First-principles data

Task: estimate the DFT (r2SCAN) result for Sb dissolved interstitially in low-k organosilicate glass (SiCOH) with two CH3 groups for every three Si (charge state 0, averaged over the lowest-energy site in each cell) (remark: this method missed its lab check; the glass is a bond-switching model).
Answer: shortest interatomic distance from Sb 2.06 angstrom

Task: estimate the DFT (r2SCAN) result for an interstitial Sb in fluorinated silica glass (SiOF) containing 7% F (charge state +1, averaged over the lowest-energy site in each cell) (remark: this method missed its lab check; the glass is a bond-switching model).
Answer: shortest interatomic distance from Sb 2.32 angstrom